Calculated properties

formula & symmetry & method & K$_0$ [GPa] \\
\hline
Au2Hg & Immm & r²SCAN+rVV10 & 130 \\
Y$_3$InN$_2$ & P6$_3$/mmc & r²SCAN & 107 \\
La2HPO2 & Cm & r²SCAN+D4 & 94 \\
tungsten aluminum boride MAB phase & - & r²SCAN & 245 \\
Ba$_3$Nb$_4$O$_{12}$ & Im$\bar{3}$m & r²SCAN+rVV10 & 197 \\
Ba2Sr4PbFe4O10Cl6 & P4/mmm & r²SCAN+U & 51 \\
BPH$_4$ & P3$_1$ & r²SCAN+rVV10 & 8 \\
CaNd$_3$Te$_4$ & R$\bar{3}$m & r²SCAN & 55 \\
YBeSi2 & Cmcm & r²SCAN+rVV10 & 98 \\
aluminum titanate & C2/c & r²SCAN & 229 \\
half-Heusler TaCoSn & F$\bar{4}$3m & r²SCAN & 180 \\
Sc$_4$Ru$_5$In & R$\bar{3}$m & r²SCAN & 158 \\